First-principles data

## CrGa2Sb2 [Ibam], (010) slab, 5.8 Å thick
LDA results
density of states within about 0.2 eV of the Fermi level: 0.213 states/eV per atom
largest spin moment on one atom: 2.055 μB

## CaMg5Cu2 [Immm], (010) slab, 12.3 Å thick
HSEsol results
remark: doubtful
density of states within about 0.2 eV of the Fermi level: 0.527 states/eV per atom

## Ag2AsSe3 [Imm2], (010) slab, 18.0 Å thick
HSE06 results
density of states within about 0.2 eV of the Fermi level: 0.160 states/eV per atom

## NiSe [R-3m], 2D slab, 2-layer stack
LDA results
density of states within about 0.2 eV of the Fermi level: 0.779 states/eV per atom

## KScRu2O6 [Imm2]
BEEF-vdW results
density of states within about 0.2 eV of the Fermi level: 0.482 states/eV per atom
spin polarisation near the Fermi level: -28.69 %
largest spin moment on one atom: 1.337 μB

## TiTa2Ru4Al [R-3m]
HISS results
density of states within about 0.2 eV of the Fermi level: 0.197 states/eV per atom

## Sc3CP [Cmcm], (110) slab, 10.0 Å thick
PBEsol results
density of states within about 0.2 eV of the Fermi level: 1.011 states/eV per atom

## Fe2Rh6B [Fm-3m]
r2SCAN results
density of states within about 0.2 eV of the Fermi level: 0.589 states/eV per atom
spin polarisation near the Fermi level: 26.02 %
shear modulus (Hill average): 100.6 GPa
Young's modulus (Hill average): 264.4 GPa
elastic constant C11: 354.6 GPa
elastic constant C12: 178.6 GPa

## MnAuCuAl [F-43m], (110) surface, 4.3 Å film
PBEsol+SOC results
density of states within about 0.2 eV of the Fermi level: 0.515 states/eV per atom
largest spin moment on one atom: 3.958 μB
largest orbital moment on one atom, in size: 0.023 μB

## Ba3Pt7Ga2 [C2/m], (100) slab, 4.6 Å thick
PBEsol results
density of states within about 0.2 eV of the Fermi level: 0.388 states/eV per atom

## Y2ZnIn [P4/mmm], (110) slab, 7.6 Å thick
HSE06 results
density of states within about 0.2 eV of the Fermi level: 0.642 states/eV per atom

## La2PtPd2 [Immm], (010) slab, 13.3 Å thick
LDA results
density of states within about 0.2 eV of the Fermi level: 0.754 states/eV per atom

## Hf5MoRu4 [P4/mmm], (101) slab, 12.6 Å thick
r2SCAN results
density of states within about 0.2 eV of the Fermi level: 0.520 states/eV per atom

## Ba2Ca3Ag2 [C2/m]
MS0 results
density of states within about 0.2 eV of the Fermi level: 0.852 states/eV per atom

## NbMoO4 [I-4m2], (100) slab, 7.9 Å thick
HSE12s+SOC results
density of states within about 0.2 eV of the Fermi level: 0.195 states/eV per atom

## Zr2TaC2N [P3m1]
MS-PBEl results
density of states within about 0.2 eV of the Fermi level: 0.281 states/eV per atom